DFT results

Task: estimate the binary-encounter-Bethe (BEB) theory on Hartree-Fock orbitals with an ωB97M-V threshold result for gaseous Si(OMe)3(O2CH) (name: (formato)trimethoxysilane) (remark: not checked against measurements).
Answer: electron-impact ionization rate coefficient (Maxwellian electrons, kT = 2 eV) 1.5e-16 m³/s, electron-impact ionization rate coefficient (Maxwellian electrons, kT = 3 eV) 1.7e-15 m³/s, electron-impact ionization rate coefficient (Maxwellian electrons, kT = 5 eV) 1.5e-14 m³/s and electron-impact ionization rate coefficient (Maxwellian electrons, kT = 10 eV) 9.8e-14 m³/s

Q: What does binary-encounter-Bethe (BEB) theory on Hartree-Fock orbitals with an ωB97M-V threshold give for gaseous GeMe3(NCO) (name: (isocyanato)trimethylgermane) (remark: not checked against measurements)?
A: The electron-impact ionization rate coefficient (Maxwellian electrons, kT = 2 eV) is 2.2e-16 m³/s, the electron-impact ionization rate coefficient (Maxwellian electrons, kT = 3 eV) is 2.1e-15 m³/s, the electron-impact ionization rate coefficient (Maxwellian electrons, kT = 5 eV) is 1.6e-14 m³/s and the electron-impact ionization rate coefficient (Maxwellian electrons, kT = 10 eV) is 9.4e-14 m³/s.

Task: estimate the binary-encounter-Bethe (BEB) theory on Hartree-Fock orbitals with an ωB97M-V threshold result for gaseous AlMe2(vinyl) (name: dimethyl(vinyl)aluminium) (remark: not checked against measurements).
Answer: electron-impact ionization rate coefficient (Maxwellian electrons, kT = 2 eV) 3.5e-16 m³/s, electron-impact ionization rate coefficient (Maxwellian electrons, kT = 3 eV) 2.9e-15 m³/s, electron-impact ionization rate coefficient (Maxwellian electrons, kT = 5 eV) 1.9e-14 m³/s and electron-impact ionization rate coefficient (Maxwellian electrons, kT = 10 eV) 1e-13 m³/s

Task: estimate the binary-encounter-Bethe (BEB) theory on Hartree-Fock orbitals with an ωB97M-V threshold result for gaseous AlMe2(NEtMe) (name: (ethylmethylamido)dimethylaluminium) (remark: not checked against measurements).
Answer: electron-impact ionization rate coefficient (Maxwellian electrons, kT = 2 eV) 5.8e-16 m³/s, electron-impact ionization rate coefficient (Maxwellian electrons, kT = 3 eV) 4.1e-15 m³/s, electron-impact ionization rate coefficient (Maxwellian electrons, kT = 5 eV) 2.6e-14 m³/s and electron-impact ionization rate coefficient (Maxwellian electrons, kT = 10 eV) 1.3e-13 m³/s

Q: What does binary-encounter-Bethe (BEB) theory on Hartree-Fock orbitals with an ωB97M-V threshold give for gaseous SnMe3(SiH3) (name: trimethyl(silyl)tin) (remark: not checked against measurements)?
A: The electron-impact ionization rate coefficient (Maxwellian electrons, kT = 2 eV) is 5.2e-16 m³/s, the electron-impact ionization rate coefficient (Maxwellian electrons, kT = 3 eV) is 4e-15 m³/s, the electron-impact ionization rate coefficient (Maxwellian electrons, kT = 5 eV) is 2.6e-14 m³/s and the electron-impact ionization rate coefficient (Maxwellian electrons, kT = 10 eV) is 1.3e-13 m³/s.

Task: estimate the binary-encounter-Bethe (BEB) theory on Hartree-Fock orbitals with an ωB97M-V threshold result for gaseous Mo(C2Me2)(CO)4 (name: (2-butyne)tetracarbonylmolybdenum) (remark: not checked against measurements; Hartree-Fock's electronic state may differ from DFT's).
Answer: electron-impact ionization rate coefficient (Maxwellian electrons, kT = 2 eV) 1e-15 m³/s, electron-impact ionization rate coefficient (Maxwellian electrons, kT = 3 eV) 5.9e-15 m³/s, electron-impact ionization rate coefficient (Maxwellian electrons, kT = 5 eV) 3.2e-14 m³/s and electron-impact ionization rate coefficient (Maxwellian electrons, kT = 10 eV) 1.6e-13 m³/s

Task: estimate the binary-encounter-Bethe (BEB) theory on Hartree-Fock orbitals with an ωB97M-V threshold result for gaseous Si(NCO) (name: (isocyanato)silicon) (remark: not checked against measurements).
Answer: electron-impact ionization rate coefficient (Maxwellian electrons, kT = 2 eV) 7.4e-16 m³/s, electron-impact ionization rate coefficient (Maxwellian electrons, kT = 3 eV) 3.5e-15 m³/s, electron-impact ionization rate coefficient (Maxwellian electrons, kT = 5 eV) 1.5e-14 m³/s and electron-impact ionization rate coefficient (Maxwellian electrons, kT = 10 eV) 6.2e-14 m³/s

Q: What does binary-encounter-Bethe (BEB) theory on Hartree-Fock orbitals with an ωB97M-V threshold give for gaseous InCl2(NC4H8) (name: dichloro(pyrrolidino)indium) (remark: not checked against measurements)?
A: The electron-impact ionization rate coefficient (Maxwellian electrons, kT = 2 eV) is 4.7e-16 m³/s, the electron-impact ionization rate coefficient (Maxwellian electrons, kT = 3 eV) is 3.8e-15 m³/s, the electron-impact ionization rate coefficient (Maxwellian electrons, kT = 5 eV) is 2.6e-14 m³/s and the electron-impact ionization rate coefficient (Maxwellian electrons, kT = 10 eV) is 1.4e-13 m³/s.

Task: estimate the binary-encounter-Bethe (BEB) theory on Hartree-Fock orbitals with an ωB97M-V threshold result for gaseous Si(nPr)(OMe)3 (name: trimethoxy(propyl)silane) (remark: not checked against measurements).
Answer: electron-impact ionization rate coefficient (Maxwellian electrons, kT = 2 eV) 2.6e-16 m³/s, electron-impact ionization rate coefficient (Maxwellian electrons, kT = 3 eV) 2.7e-15 m³/s, electron-impact ionization rate coefficient (Maxwellian electrons, kT = 5 eV) 2.2e-14 m³/s and electron-impact ionization rate coefficient (Maxwellian electrons, kT = 10 eV) 1.3e-13 m³/s

Task: estimate the binary-encounter-Bethe (BEB) theory on Hartree-Fock orbitals with an ωB97M-V threshold result for gaseous Co(NH2)2 (name: diamidocobalt) (remark: not checked against measurements; its ionization threshold is unsure; Hartree-Fock's electronic state may differ from DFT's).
Answer: electron-impact ionization rate coefficient (Maxwellian electrons, kT = 2 eV) 3.1e-16 m³/s, electron-impact ionization rate coefficient (Maxwellian electrons, kT = 3 eV) 2.1e-15 m³/s, electron-impact ionization rate coefficient (Maxwellian electrons, kT = 5 eV) 1.2e-14 m³/s and electron-impact ionization rate coefficient (Maxwellian electrons, kT = 10 eV) 5.9e-14 m³/s

Q: What does binary-encounter-Bethe (BEB) theory on Hartree-Fock orbitals with an ωB97M-V threshold give for gaseous Sn(NEtMe) (name: (ethylmethylamido)tin) (remark: not checked against measurements)?
A: The electron-impact ionization rate coefficient (Maxwellian electrons, kT = 2 eV) is 1.7e-15 m³/s, the electron-impact ionization rate coefficient (Maxwellian electrons, kT = 3 eV) is 7.8e-15 m³/s, the electron-impact ionization rate coefficient (Maxwellian electrons, kT = 5 eV) is 3.3e-14 m³/s and the electron-impact ionization rate coefficient (Maxwellian electrons, kT = 10 eV) is 1.3e-13 m³/s.

Q: What does binary-encounter-Bethe (BEB) theory on Hartree-Fock orbitals with an ωB97M-V threshold give for gaseous Si(tBu)F3 (name: (tert-butyl)trifluorosilane) (remark: not checked against measurements)?
A: The electron-impact ionization rate coefficient (Maxwellian electrons, kT = 2 eV) is 1.1e-16 m³/s, the electron-impact ionization rate coefficient (Maxwellian electrons, kT = 3 eV) is 1.3e-15 m³/s, the electron-impact ionization rate coefficient (Maxwellian electrons, kT = 5 eV) is 1.1e-14 m³/s and the electron-impact ionization rate coefficient (Maxwellian electrons, kT = 10 eV) is 7.6e-14 m³/s.